Calculated properties

Task: estimate the DFT (PBEsol) result for the (11-20) surface of rhombohedral caesium hexafluorobromate (CsBrF6) [R-3, no. 148] (film thickness 11.9 Å).
Answer: E_vac − E_CBM 4.41 eV

Q: What does DFT (PBEsol) give for an isolated sheet of W2Mo2Te5Se3 (remark: doubtful)?
A: The E_vac − E_CBM is 3.71 eV.

Task: estimate the HSE06 hybrid DFT result for an isolated sheet of orthorhombic LiCuHf2Se5 [Cmcm, no. 63] (1L).
Answer: E_vac − E_CBM 4.01 eV

Q: What does DFT-LDA give for an isolated sheet of P-gold monobromide (3-layer slab)?
A: The E_vac − E_CBM is 3.99 eV.

Q: What does r2SCAN meta-GGA give for the (11-20) surface of Cd4ZnTe5 [R3m] (6.8 Å film)?
A: The E_vac − E_CBM is 3.57 eV.

Task: estimate the r2SCAN meta-GGA result for the (010) surface of monoclinic GaAl4As5 [Cm, no. 8] (film thickness 8.0 Å).
Answer: E_vac − E_CBM 4.10 eV

Task: estimate the PBE0@PBE result for an isolated sheet of Mo3Te2Se4.
Answer: E_vac − E_CBM 3.13 eV

Q: What does r2SCAN meta-GGA give for the (10-10) surface of trigonal PbSi5C6 [P31m, no. 157] (film thickness 14.4 Å)?
A: The E_vac − E_CBM is 4.27 eV.